Calculated properties

* three-step thermal ALD of W on the W(110) surface with sequential WCl5, HI and H2 exposures, doses: 10 Pa for 2 s then 100 Pa for 10 s then 100 Pa for 10 s, with 5 s purges: a mean-field microkinetic model on optB88-vdW//rev-vdW-DF2 (worse than guessing on published processes) (remark: this model missed its lab check; depends on steps whose barriers are unknown; no growth of W; that may be false, as this functional puts deposition too far uphill; the outcome rests on a by-product's vapour pressure, which is very unsure; a gap in growth may be false, as a full layer can jam in the model) net W GPC at 200 °C 0.00 atoms/nm²